crystal  system  method  remark  zero-point energy correction to the barrier [eV]  frequency prefactor evaluated at 300 °C [s⁻¹]
outward diffusion of H at the Al/Rh-terminated RhAl(110) surface  the most weakly bound atom of an adsorbed layer of 10.6 H atoms/nm² (8 per cell), with the others left on the surface, from its most stable site up to 2.15 Å deep to that on the surface  rev-vdW-DF2  not checked against measurements; rough, as the saddle is mainly a motion of other atoms  -0.06  1.1e+13